First-principles data

[DFT (PBEsol)] Mg2NbIr (F-43m), (110) surface, 4.5 Å film: computed band gap E_g = 0.0 eV
[DFT (PBEsol)] corundum-type titanium(III) oxide, (11-20) face, d_slab = 10.1 Å: specific surface energy = 1.4 J/m^2
[DFT (r2SCAN)] PtSSe, Sb_{Se} defect (site 2 of 3) in a sheet, 1/9 substitution: unit-cell edge length a = 3.582 Å, b = 18.94 Å, height difference Δz between the highest and lowest atoms = 3.158 Å, average nearest-neighbor distance at the 3-coordinate dopant site = 2.648 Å, change in the in-plane area per atom = -0.090 %
[r2SCAN+rVV10] Fe2AlGe (P4/mmm): DOS near E_F (about ±0.4 eV) = 0.751 states/eV per atom, DOS spin polarization near E_F = -27.83 %, maximum spin magnetic moment on a single atom = 0.164 μB